At the RPBE ΔSCF on r²SCAN+rVV10 geometries level, a surface Ti atom (bonded to 8 Si, and to Cl of the adsorbate; 0.1 Å above the adsorbate-free surface's top heavy atom) beside reacted SiH3Cl (split into SiH3 (on Si and Ti) and Cl (on Ti)) on bare TiSi2 (001) substrate (C54 phase) (areal coverage of 0.64 per square nanometer) (remark: its lab check passed, but had no case like this; the thin slab distorts; the surface is metastable, as it has a lower form; other products may be lower) shows a binding energy offset of the titanium 2p3/2 photoemission peak from the substrate's own peak of 0.78 eV.